Computed values

RPBE predicts that Si diffusion along the coherent interface of Rh(111) with Ru(0001) (matched at 1:1 surface cells, rotated by 0°, Ru strained by -0.6% and -0.6%) (remark: the same calculation in r2SCAN missed its lab check; an idealized interface) has a ΔE_seg (reference: most stable solute site in bulk Rh, negative = segregation favored) of 0.04 eV.
DFT-PBEsol gives Co transport along the coincidence interface of Rh(111) with β-Si3N4(0001) (matched at 25:3 surface cells, rotated by 30°, Si3N4 strained by 2% and 2%) (remark: the same calculation in r2SCAN missed its lab check; an idealized interface) a ΔE_seg (reference: most stable solute site in bulk Rh, negative = segregation favored) of -0.27 eV.
DFT (r2SCAN) predicts that W diffusion in fcc Rh along the Σ3 (112) symmetric tilt grain boundary with tilt axis [1-10] (remark: this method missed its lab check) has a ΔE_seg (reference: most stable solute site in bulk Rh, negative = segregation favored) of -0.06 eV.
DFT-PBEsol predicts that In transport along the coincidence interface of Rh(111) with α-Al2O3(0001), Al-terminated (matched at 3:1 surface cells, rotated by 30°, Al2O3 strained by -2.2% and -2.2%) (remark: the same calculation in r2SCAN missed its lab check; an idealized interface; the cell's two interfaces act on each other across the thin layer) has a ΔE_seg (reference: most stable solute site in bulk Rh, negative = segregation favored) of -0.33 eV.